Simulation summary

| crystal | system | theory | Rh-C internuclear distance to the outgoing ligand in the undissociated reactant [Å] | total bond order to the leaving ligand (Wiberg-Mayer analysis) | inverse compliance constant of the breaking bond [N/m] | Q_Bader(L), L = leaving ligand, reactant geometry [e] | De (frozen fragment geometries) [kJ mol⁻¹] |
|---|---|---|---|---|---|---|---|
| gas-phase reaction RhCp(CO)(py) → RhCp(py) + CO | py: pyridine | PBE0-D3(BJ) | 1.812 | 1.21 | 365 | -0.25 | 272 |
| gas-phase reaction Rh(EtCp)(CO)2 → Rh(EtCp)(CO) + CO | - | PBE0-D3(BJ) | 1.848 | 1.02 | 333 | -0.15 | 254 |
| gas-phase reaction Rh(iPr-amd)(CO)2 → Rh(iPr-amd)(CO) + CO | iPr-amd: N,N'-diisopropylacetamidinato | PBE0-D3(BJ) | 1.845 | 1.01 | 331 | -0.13 | 245 |